Ag2InBSe4 [I-4] | PBEsol (remark: without LO-TO splitting) | highest zone-center phonon 537 cm⁻¹
Li4OBr2 [I4/mmm] | r²SCAN | volume 15.0 Å³ per atom
Cd2Mg2STe2Se [Amm2] | HSE06 | computed smallest direct gap 1.971 eV
AgBS2 [I-42d] | r²SCAN+D4 | electron effective mass 0.37 electron masses
CaCdPH [P63mc] | MS-B86bl | electron effective mass 0.46 electron masses
V2AuCu [P4mm] | PBEsol | phonon-limited resistivity at 300 K 67.4 μΩ cm
Au5Cu [P4/mmm] | EAM (force field) | volume 16.1 Å³ per atom
Zr6NiGa2 [P-62m] | PBEsol | lowest optical phonon at the zone centre (negative if imaginary) 106.7 cm⁻¹
Hf2Se3Te [P3m1], ε_[1-100] = -0.75%, uniaxial | r²SCAN+D3(BJ) | lowest optical phonon at the zone centre (negative if imaginary) 19.94 cm⁻¹
Mg2CuGaSe4 [I-42m], ε_[110] = +2.4%, uniaxial | PBEsol | volume 23.9 Å³ per atom
CsKH2I4 [I422] | LDA | formation energy -1.08 eV per atom
Y2PdSn3 [Cm] | PBEsol | lowest optical phonon at the zone centre (negative if imaginary) 55.55 cm⁻¹ | electron-phonon coupling constant λ 0.646 | electrons' mean free path at 300 K 2.856 nm
AgGaS2 [P3m1] | DD-RSH-CAM | computed band gap 2.02 eV; vs experiment: AgGaS2 (chalcopyrite, I-42d): band gap = 2.63 eV (direct)
FeSi-type RuSi [P213], +3% strain along [001], no Poisson relaxation | PBEsol | energy relative to the unstrained cell 10.48 meV/atom | uniaxial stress, positive in tension 8.519 GPa
SrCaNCl [R-3m] | PBEsol | static dielectric constant 14.6
ScZn2Sb [I4/mmm], at the lattice parameters of ScAu2Sb | HISS | computed band gap 0.00 eV
HfSnPtS6 [P3m1] | OFR2 (remark: doubtful: it includes the strain energy of another functional's geometry) | formation energy -0.91 eV per atom
H2I3 [Fdd2] | rVV10 (remark: doubtful: the k-mesh, or the interpolation on it, may be too coarse) | lattice constant a 3.074 Å | mean distance to the nearest neighbour 2.145 Å
MgSe [P42/mnm], 3 GPa | HSE06 | computed band gap 3.83 eV; vs experiment: MgSe (zinc blende, F-43m) at ambient pressure: band gap = 4.05 eV (300 K)
NbRu2Mo3 [Amm2] | PET-OMAD-S (machine-learned potential) | formation energy 0.03 eV per atom
Ir2SnPb3 [Pn-3m] | r²SCAN | density 13.16 g/cm³ | mean distance to the nearest neighbour 2.846 Å | lattice constant a 6.572 Å | mean distance from Sn to its 4 nearest neighbours 2.846 Å | mean distance from Pb to its 4 nearest neighbours 2.846 Å
BaAuSi [Pmma] | HSE06 (remark: doubtful) | density of states within about 0.2 eV of the Fermi level 0.272 states/eV per atom
Bi2O2S [P-3m1] | PBEsol0 | computed smallest direct gap 3.446 eV
VCrIr3Mn3 [P-6m2] | PBEsol | elastic constant C33 584.7 GPa | elastic constant C44 161.2 GPa | Poisson's ratio (Hill average) 0.279 | longitudinal speed of sound in a polycrystal 6.186 km/s | transverse speed of sound in a polycrystal 3.425 km/s | elastic Debye temperature 492.6 K
Zr2TiCu [P4/mmm] | HSE06 | volume 18.8 Å³ per atom
ScAgSe2 [P-3m1] | LDA | formation energy -1.11 eV per atom
Hf3TaPd2 [P4mm] | r²SCAN+rVV10 | formation energy -0.41 eV per atom
Sb2S5 [C2/c] | r²SCAN | density 3.781 g/cm³ | mean distance to the nearest neighbour 2.426 Å | lattice constant a 15.48 Å | lattice constant b 6.988 Å | lattice constant c 6.953 Å | β of the conventional cell 109.5 °; vs experiment: Sb2S5 (amorphous): density = 4.12 g/cm³
BeZn3Te4 [P-4m2], +1.2% biaxial strain in the (100) plane | LDA | computed smallest direct gap 1.551 eV
NaRuF6 [R-3], -0.5% biaxial strain in the (0001) plane | r²SCANh | largest spin moment on one atom 2.248 μB
Sn4SiGe5 [Imm2], -2% biaxial strain in the (010) plane | r²SCAN | volume 26.5 Å³ per atom
Ti2MnIn [Cmmm] | BEEF-vdW | density of states within about 0.4 eV of the Fermi level 0.651 states/eV per atom